DFT results

HSE06 + Boltzmann transport with a constant relaxation time predicts that Hf1 Rh1 [Pm-3m, #221] (at the r2SCAN equilibrium geometry) (remark: the same calculation in r2SCAN missed its lab check on Hall coefficients for a constant mean free path; the lattice has imaginary phonons at 295 K in one or more functionals) has an ordinary RH (295 K, B → 0) of -0.466 ×10⁻¹⁰ m³/C.
r2SCAN+SOC + Boltzmann transport with a constant relaxation time gives Al2 Au2 Sr1 [P4/nmm, #129] (at the r2SCAN equilibrium geometry) (remark: the same calculation in r2SCAN missed its lab check on Hall coefficients for a constant mean free path; the mean Hall coefficient's sign depends on the scattering that is assumed; so anisotropic that a polycrystal's value can lie far from the mean) an ordinary low-field Hall coefficient RH for B ∥ a at 295 K (negative for electrons) of -1.32 ×10⁻¹⁰ m³/C, an ordinary part of the weak-field Hall coefficient at 295 K for H//c (RH < 0 if electron-like) of -0.678 ×10⁻¹⁰ m³/C and an orientationally averaged weak-field ordinary Hall coefficient at 295 K of -1.10 ×10⁻¹⁰ m³/C.
r2SCAN + Boltzmann transport with a constant relaxation time gives Cu2 Li1 Si1 [Fm-3m, #225] (at the r2SCAN equilibrium geometry) (remark: this method missed its lab check on Hall coefficients for a constant mean free path) an ordinary RH (295 K, B → 0) of 1.34 ×10⁻¹⁰ m³/C.
r2SCAN+SOC + Boltzmann transport with a constant relaxation time predicts that Bi9I2 [P21/m] (r2SCAN structure, axes b < a < c) (remark: the same calculation in r2SCAN missed its lab check on Hall coefficients for a constant mean free path; without dispersion, so weakly bound layers or chains may lie too far apart; the mean Hall coefficient's sign depends on the scattering that is assumed; so anisotropic that a polycrystal's value can lie far from the mean) has an orientationally averaged weak-field ordinary Hall coefficient at 295 K of 24.6 ×10⁻¹⁰ m³/C.